{"compound": "SiO₂ layer on the 4H-SiC(112̄0) surface", "system": "O vacancy with added H (charge +1; 0.7 Å into the amorphous SiO2 from the interface; nearest its centre are H at 1.2 Å, O at 1.3 Å and Si at 1.6 Å) in a stack", "method": "PBEsol on HSE06 geometries", "remark": "atoms' shifts narrowly missed their lab check; one small model of the interface; the passivant doesn't stay bonded at the defect", "defect-induced initial-state C 1s core-level shift for one atom 3.7 Å from the defect center [eV]": 0.66, "defect-induced initial-state O 1s core-level shift for one atom 3.9 Å from the defect center [eV]": 0.86, "defect-induced initial-state O 1s core-level shift for one atom 4.0 Å from the defect center [eV]": 0.55, "defect-induced initial-state Si 2p core-level shift for one atom 4.0 Å from the defect center [eV]": 0.52, "defect-induced initial-state Si 2p core-level shift for one atom 4.1 Å from the defect center [eV]": 0.62, "defect-induced initial-state O 1s core-level shift for one atom 4.4 Å from the defect center [eV]": 0.66}